Computed values

Q: What does ωB97M-V//ωB97X-D3(BJ) give for gaseous NbI⁻ (anion of: niobium monoiodide) (remark: a ground state's spin is unsure)?
A: The spin degeneracy of the electronic ground state is 6.

Task: estimate the ωB97M-V//ωB97X-D3(BJ) result for gaseous Ir(cyclo[C(CH2)CHCHCHCH])(cod) (cod: 1,5-cyclooctadiene).
Answer: ground-state spin degeneracy 2S+1 2

Task: estimate the ωB97M-V//ωB97X-D3(BJ) result for gaseous RhCl3 (name: rhodium trichloride) (remark: a ground state's spin is unsure).
Answer: spin degeneracy of the electronic ground state 1

Q: What does ωB97M-V//ωB97X-D3(BJ) give for gaseous VH4⁻ (anion of: vanadium tetrahydride)?
A: The spin degeneracy of the electronic ground state is 3.